Computed values

At the DFT (r2SCAN) level, LiBaAlP2 in C2/m shows a V_zz(Li) of 0.037 ×10²¹ V/m², an asymmetry parameter of the electric field gradient at Li of 0.25, a magnitude of e²qQ/h at the Li site of 0.036 MHz, a highest Li NQR frequency of 0.018 MHz, a V_zz(Ba) of -6.94 ×10²¹ V/m² and an asymmetry parameter of the electric field gradient at Ba of 0.77.

At the DFT (r2SCAN) level, Ga2MnS3Te in P1 shows a V_zz(Mn) of 2.73 ×10²¹ V/m², an asymmetry parameter of the electric field gradient at Mn of 0.98, a magnitude of e²qQ/h at the Mn site of 21.8 MHz, a highest Mn NQR frequency of 5.78 MHz, a V_zz(Te) of -33.4 ×10²¹ V/m² and an asymmetry parameter of the electric field gradient at Te of 0.67.

According to DFT (r2SCAN), AgMg4Pd2Pt in R-3m has a V_zz(Pd) of -0.09 ×10²¹ V/m², an asymmetry parameter of the electric field gradient at Pd of 0.00, a magnitude of e²qQ/h at the Pd site of 1.47 MHz, a highest Pd NQR frequency of 0.440 MHz, a V_zz(Ag) of 0.64 ×10²¹ V/m² and an asymmetry parameter of the electric field gradient at Ag of 0.00.

According to DFT (r2SCAN), GaMnRhTi in I-4m2 has a V_zz(Ti) of -0.67 ×10²¹ V/m², an asymmetry parameter of the electric field gradient at Ti of 0.51, a magnitude of e²qQ/h at the Ti site of 4.00 MHz, a highest Ti NQR frequency of 0.833 MHz, a V_zz(Mn) of -0.31 ×10²¹ V/m² and an asymmetry parameter of the electric field gradient at Mn of 0.00.

According to DFT (r2SCAN), Ca2LiNpO6 in R3 has a V_zz(Li) of 0.048 ×10²¹ V/m², an asymmetry parameter of the electric field gradient at Li of 0.00, a magnitude of e²qQ/h at the Li site of 0.046 MHz, a highest Li NQR frequency of 0.023 MHz, a V_zz(Np) of 13.6 ×10²¹ V/m² and an asymmetry parameter of the electric field gradient at Np of 0.00.

At the DFT (r2SCAN) level, Ga3PtY in I4mm shows a V_zz(Y) of 5.31 ×10²¹ V/m² and an asymmetry parameter of the electric field gradient at Y of 0.00.

At the r²SCAN+U level, SrMn(SeO3)2 in P21/c shows a V_zz(Sr) of 3.45 ×10²¹ V/m², an asymmetry parameter of the electric field gradient at Sr of 0.62, a magnitude of e²qQ/h at the Sr site of 25.5 MHz, a highest Sr NQR frequency of 4.11 MHz, a V_zz(Mn) of 3.42 ×10²¹ V/m² and an asymmetry parameter of the electric field gradient at Mn of 0.28.

At the r²SCAN+rVV10 level, Cl6HgIrTl in P312 shows a V_zz(Tl) of -5.46 ×10²¹ V/m², an asymmetry parameter of the electric field gradient at Tl of 0.00, a V_zz(Cl) of 16.9 ×10²¹ V/m², an asymmetry parameter of the electric field gradient at Cl of 0.90, a magnitude of e²qQ/h at the Cl site of 33.5 MHz and a highest Cl NQR frequency of 18.9 MHz.

At the DFT (r2SCAN) level, Ca2Cu3ZnSi4 in P-4m2 shows a V_zz(Ca) of 1.54 ×10²¹ V/m², an asymmetry parameter of the electric field gradient at Ca of 0.19, a magnitude of e²qQ/h at the Ca site of 1.52 MHz, a highest Ca NQR frequency of 0.325 MHz, a V_zz(Zn) of -1.87 ×10²¹ V/m² and an asymmetry parameter of the electric field gradient at Zn of 0.00.

At the DFT (r2SCAN) level, Co5Ti6Zn in Immm shows a V_zz(Zn) of -0.45 ×10²¹ V/m², an asymmetry parameter of the electric field gradient at Zn of 0.34, a magnitude of e²qQ/h at the Zn site of 1.33 MHz and a highest Zn NQR frequency of 0.390 MHz.

According to r²SCAN+rVV10, Cs2CdSiSe4 in Fddd has a V_zz(Si) of 0.14 ×10²¹ V/m², an asymmetry parameter of the electric field gradient at Si of 0.95, a V_zz(Se) of 23.2 ×10²¹ V/m² and an asymmetry parameter of the electric field gradient at Se of 0.87.

According to r²SCAN+rVV10, C2H15MgNO11S in P-1 has a V_zz(N) of 2.02 ×10²¹ V/m², an asymmetry parameter of the electric field gradient at N of 0.09, a magnitude of e²qQ/h at the N site of 0.999 MHz, a highest N NQR frequency of 0.773 MHz, a V_zz(S) of -0.54 ×10²¹ V/m² and an asymmetry parameter of the electric field gradient at S of 0.64.

At the DFT (r2SCAN) level, Ca2Cu3Zn4Al in P-4m2 shows a V_zz(Ca) of 1.08 ×10²¹ V/m², an asymmetry parameter of the electric field gradient at Ca of 0.10, a magnitude of e²qQ/h at the Ca site of 1.07 MHz, a highest Ca NQR frequency of 0.228 MHz, a V_zz(Al) of -0.97 ×10²¹ V/m² and an asymmetry parameter of the electric field gradient at Al of 0.00.

According to DFT (r2SCAN), CaMg5Pd6 in P2/m has a V_zz(Ca) of 0.84 ×10²¹ V/m², an asymmetry parameter of the electric field gradient at Ca of 0.09, a magnitude of e²qQ/h at the Ca site of 0.830 MHz and a highest Ca NQR frequency of 0.178 MHz.

At the r²SCAN+rVV10 level, AuBaSb in I41md shows a V_zz(Ba) of 3.82 ×10²¹ V/m², an asymmetry parameter of the electric field gradient at Ba of 0.99, a magnitude of e²qQ/h at the Ba site of 21.8 MHz, a highest Ba NQR frequency of 12.5 MHz, a V_zz(Sb) of -26.5 ×10²¹ V/m² and an asymmetry parameter of the electric field gradient at Sb of 0.13.

At the DFT (r2SCAN) level, Ag2BiV3S6 in P-62m shows a V_zz(Ag) of -6.60 ×10²¹ V/m², an asymmetry parameter of the electric field gradient at Ag of 0.19, a V_zz(Bi) of 110 ×10²¹ V/m², an asymmetry parameter of the electric field gradient at Bi of 0.06, a magnitude of e²qQ/h at the Bi site of 1119 MHz and a highest Bi NQR frequency of 186 MHz.

According to DFT (r2SCAN), In2Ga3 in Fdd2 has a V_zz(In) of 4.54 ×10²¹ V/m², an asymmetry parameter of the electric field gradient at In of 0.72, a magnitude of e²qQ/h at the In site of 84.8 MHz and a highest In NQR frequency of 13.5 MHz.

At the DFT (r2SCAN) level, Ag6MgY in C2/m shows a V_zz(Y) of -3.54 ×10²¹ V/m², an asymmetry parameter of the electric field gradient at Y of 0.58, a V_zz(Mg) of -0.64 ×10²¹ V/m², an asymmetry parameter of the electric field gradient at Mg of 0.59, a magnitude of e²qQ/h at the Mg site of 3.10 MHz and a highest Mg NQR frequency of 0.879 MHz.

According to DFT (r2SCAN), Rb2Cu3InF12 in C2/m has a V_zz(Rb) of -3.34 ×10²¹ V/m², an asymmetry parameter of the electric field gradient at Rb of 0.12, a magnitude of e²qQ/h at the Rb site of 10.8 MHz, a highest Rb NQR frequency of 5.41 MHz, a V_zz(In) of -10.3 ×10²¹ V/m² and an asymmetry parameter of the electric field gradient at In of 0.97.

According to DFT (r2SCAN), Al4Ga3V2 in C2/m has a V_zz(V) of -4.01 ×10²¹ V/m², an asymmetry parameter of the electric field gradient at V of 0.15, a magnitude of e²qQ/h at the V site of 5.04 MHz and a highest V NQR frequency of 1.08 MHz.

At the DFT (r2SCAN) level, La2Ni2Sb in P4/mbm shows a V_zz(La) of -6.63 ×10²¹ V/m², an asymmetry parameter of the electric field gradient at La of 0.55, a magnitude of e²qQ/h at the La site of 33.0 MHz, a highest La NQR frequency of 6.85 MHz, a V_zz(Ni) of 7.46 ×10²¹ V/m² and an asymmetry parameter of the electric field gradient at Ni of 0.09.

At the DFT (r2SCAN) level, La3Rh4Sn4 in Immm shows a V_zz(Sn) of 9.59 ×10²¹ V/m² and an asymmetry parameter of the electric field gradient at Sn of 0.37.

According to r²SCAN+rVV10, gallium(I) iodide in I4/mmm has a V_zz(Ga) of -2.93 ×10²¹ V/m², an asymmetry parameter of the electric field gradient at Ga of 0.00, a magnitude of e²qQ/h at the Ga site of 12.1 MHz, a highest Ga NQR frequency of 6.05 MHz, a V_zz(I) of -2.87 ×10²¹ V/m² and an asymmetry parameter of the electric field gradient at I of 0.00.

According to DFT (r2SCAN), TiRhIn in P4/mmm has a V_zz(Ti) of 2.22 ×10²¹ V/m², an asymmetry parameter of the electric field gradient at Ti of 0.00, a magnitude of e²qQ/h at the Ti site of 13.2 MHz, a highest Ti NQR frequency of 2.84 MHz, a V_zz(Rh) of -2.81 ×10²¹ V/m² and an asymmetry parameter of the electric field gradient at Rh of 0.00.

According to r²SCAN+rVV10, Hg(SeH)Br in Cm has a V_zz(H) of 1.37 ×10²¹ V/m², an asymmetry parameter of the electric field gradient at H of 0.03, a magnitude of e²qQ/h at the H site of 0.095 MHz, a highest H NQR frequency of 0.072 MHz, a V_zz(Se) of -17.5 ×10²¹ V/m² and an asymmetry parameter of the electric field gradient at Se of 0.95.

According to DFT (r2SCAN), Al4Sc3Zr in Pmma has a V_zz(Zr) of 2.28 ×10²¹ V/m², an asymmetry parameter of the electric field gradient at Zr of 0.34, a magnitude of e²qQ/h at the Zr site of 9.70 MHz and a highest Zr NQR frequency of 2.85 MHz.

At the DFT (r2SCAN) level, Ga3GeZr4 in Pmm2 shows a V_zz(Ge) of -4.14 ×10²¹ V/m², an asymmetry parameter of the electric field gradient at Ge of 0.06, a magnitude of e²qQ/h at the Ge site of 19.6 MHz and a highest Ge NQR frequency of 3.27 MHz.

According to DFT (r2SCAN), MgRh6Ga5 in Immm has a V_zz(Mg) of 0.09 ×10²¹ V/m², an asymmetry parameter of the electric field gradient at Mg of 0.94, a magnitude of e²qQ/h at the Mg site of 0.437 MHz and a highest Mg NQR frequency of 0.117 MHz.

At the r²SCAN+U level, AgCuF8Sr2 in P-1 shows a V_zz(Ag) of -9.48 ×10²¹ V/m², an asymmetry parameter of the electric field gradient at Ag of 0.42, a V_zz(Sr) of 0.77 ×10²¹ V/m², an asymmetry parameter of the electric field gradient at Sr of 0.68, a magnitude of e²qQ/h at the Sr site of 5.65 MHz and a highest Sr NQR frequency of 0.906 MHz.

At the DFT (r2SCAN) level, AgBa2GeSi2 in Fmmm shows a V_zz(Ag) of 17.0 ×10²¹ V/m², an asymmetry parameter of the electric field gradient at Ag of 0.33, a V_zz(Ge) of 4.51 ×10²¹ V/m², an asymmetry parameter of the electric field gradient at Ge of 0.64, a magnitude of e²qQ/h at the Ge site of 21.4 MHz and a highest Ge NQR frequency of 3.44 MHz.

According to r²SCAN+rVV10, Rb2Zn5Sb4 in Cmcm has a V_zz(Rb) of 3.90 ×10²¹ V/m², an asymmetry parameter of the electric field gradient at Rb of 0.27, a magnitude of e²qQ/h at the Rb site of 12.6 MHz and a highest Rb NQR frequency of 6.38 MHz.

At the DFT (r2SCAN) level, BaCu4Ga2 in I4/mcm shows a V_zz(Ba) of 23.4 ×10²¹ V/m², an asymmetry parameter of the electric field gradient at Ba of 0.00, a magnitude of e²qQ/h at the Ba site of 133 MHz, a highest Ba NQR frequency of 66.6 MHz, a V_zz(Cu) of -2.45 ×10²¹ V/m² and an asymmetry parameter of the electric field gradient at Cu of 0.24.